DFT results

Co3TeO6 (R3), Al substituting for Co (site 3 of 3), 1 in 12 by r²SCAN (remark: not the ground state) => density of states within about 0.4 eV of the Fermi level 0.141 states/eV per atom, spin polarisation near the Fermi level -77.39 %, net spin moment of the cell 32.28 μB, largest spin moment on one atom 2.666 μB
HfPtRhZn (I-4m2, #119), V_Pt (q = 0) center, 32-atom cell by HSE06 => density of states within about 0.4 eV of the Fermi level 0.275 states/eV per atom
ScSn2Zr3 (P-4m2, #115), Si_Sn center, 1 in 8 by HISS => density of states within about 0.4 eV of the Fermi level 0.590 states/eV per atom
Sc3Ir3Ge2Si (P31m), neutral Ge vacancy, 27-atom cell by optB88-vdW => density of states within about 0.4 eV of the Fermi level 0.481 states/eV per atom
Pd3Ni7 (P-6m2), Zn substituting for Ni (site 4 of 4), 14.3% Zn by AM05 => density of states within about 0.4 eV of the Fermi level 1.417 states/eV per atom, spin polarisation near the Fermi level -50.00 %, net spin moment of the cell 3.793 μB, largest spin moment on one atom 0.746 μB
BPt2Yb (P6222, #180), V_Yb (q = 0) center, 36-atom cell by HSE06 => density of states within about 0.4 eV of the Fermi level 0.603 states/eV per atom
Mo5Nb7 (Cmmm, #65), substitutional vanadium impurity at the molybdenum site (next to 4 Mo and 4 Nb), 1 in 10 by PBEsol => density of states within about 0.4 eV of the Fermi level 0.897 states/eV per atom
Ti3AlB4 (Pmmm), In substituting for Al, 1 in 4 by r2SCAN+SOC => density of states within about 0.4 eV of the Fermi level 0.426 states/eV per atom
HfS6SnTa (P3m1, #156), I_S center (site 3 of 6), 1 in 24 by r2SCAN+D3(BJ) => density of states within about 0.4 eV of the Fermi level 0.321 states/eV per atom
Co4Fe3Ni5 (P2/m, #10) by r²SCAN => density of states within about 0.4 eV of the Fermi level 0.652 states/eV per atom, spin polarisation near the Fermi level -58.92 %, largest spin moment on one atom 3.057 μB
AgAuMg2 (Fm-3m, #225), Pd_Au center, 1 in 16 by HSE06 (remark: doubtful) => density of states within about 0.4 eV of the Fermi level 0.235 states/eV per atom
FeRhNi6 (P-6m2), neutral Rh-on-Ni antisite (site 2 of 2), 24-atom cell by r²SCAN => density of states within about 0.4 eV of the Fermi level 0.926 states/eV per atom, spin polarisation near the Fermi level -62.88 %, net spin moment of the cell 26.18 μB, largest spin moment on one atom 3.243 μB
TaTiW14 (Cmmm, #65), V_W (q = 0) center (site 3 of 6), 32-atom cell by PBEsol => density of states within about 0.4 eV of the Fermi level 0.529 states/eV per atom
Ge3NiPt4Sr2 (P-4m2, #115), Ga_Pt center (site 2 of 3), 25% Ga by optB86b-vdW => density of states within about 0.4 eV of the Fermi level 0.684 states/eV per atom
Mg4Au3Cu (R-3m), neutral Au vacancy (8-fold site), 32-atom cell by SOGGA => density of states within about 0.4 eV of the Fermi level 0.292 states/eV per atom
B1 AsIn by optPBE-vdW (remark: doubtful) => density of states within about 0.4 eV of the Fermi level 0.452 states/eV per atom
AlCoHf (P31m, #157), Zn_Co center (9-fold site), 1 in 9 by r2SCAN+rVV10 => density of states within about 0.4 eV of the Fermi level 0.590 states/eV per atom
RhNiP (P31m), As substituting for P (3-fold site), 1 in 9 by HSE06 => density of states within about 0.4 eV of the Fermi level 0.276 states/eV per atom
N7Nb4Zr3 (Cm, #8), V_Zr (q = 0) center (site 3 of 3), 42-atom cell by MS-PBEl => density of states within about 0.4 eV of the Fermi level 0.251 states/eV per atom
Ag3HgNb6 (Amm2, #38) by PBEsol => density of states within about 0.4 eV of the Fermi level 0.599 states/eV per atom, shear modulus (Hill average) 60.83 GPa, Young's modulus (Hill average) 162.0 GPa, highest zone-centre vibration of the computed cell 244.1 cm⁻¹, energy of mixing from Nb3Ag2 and Nb3Hg2 in the I4/mmm structure -18.83 meV/atom, Poisson's ratio (Hill average) 0.331
NbSe5Te3W3 (Cm, #8) by HSE03 => density of states within about 0.4 eV of the Fermi level 0.353 states/eV per atom
CN2Zr6 (P-31m, #162), V_N (q = 0) center, 27-atom cell by LDA => density of states within about 0.4 eV of the Fermi level 0.884 states/eV per atom
CN3Y8 (R-3m, #166), V_C (q = 0) center, 48-atom cell by r²SCAN => density of states within about 0.4 eV of the Fermi level 0.750 states/eV per atom
Zr (Fm-3m, #225), Ti_Zr center, 1 in 27 by r²SCAN => density of states within about 0.4 eV of the Fermi level 1.407 states/eV per atom
cubic perovskite FeO3Sr (Pm-3m, #221), Rh_Fe center, 12.5% Rh by r²SCAN (remark: doubtful) => density of states within about 0.4 eV of the Fermi level 0.201 states/eV per atom, spin polarisation near the Fermi level -13.34 %, net spin moment of the cell 28.66 μB, largest spin moment on one atom 3.397 μB
GaInTe2 (P3m1, #156) by rev-vdW-DF2 => density of states within about 0.4 eV of the Fermi level 0.051 states/eV per atom
ScNi4Ga (Cmmm) by HSE06 => density of states within about 0.4 eV of the Fermi level 0.417 states/eV per atom
Zr8N3O2 (C2/m) by HISS => density of states within about 0.4 eV of the Fermi level 0.350 states/eV per atom
Sc2AgAl2 (P4/mbm) by r2SCAN+SOC => density of states within about 0.4 eV of the Fermi level 0.658 states/eV per atom
MoN3W2 (P-6m2, #187), B_N center (next to 6 W), 1 in 12 by rVV10 => density of states within about 0.4 eV of the Fermi level 0.483 states/eV per atom
B2NiRh3 (C2/m, #12) by HSE06 => density of states within about 0.4 eV of the Fermi level 0.412 states/eV per atom
BaRhAl6 (P4/mmm), Ga substituting for Al (next to 5 Al), 1 in 24 by PBEsol => density of states within about 0.4 eV of the Fermi level 0.379 states/eV per atom